formula, system, method, orientationally averaged effective hole mass (harmonic average) [mₑ]
rocksaline MgWN₂, (0001) in-plane biaxial strain of -1%, MN12-L, 0.375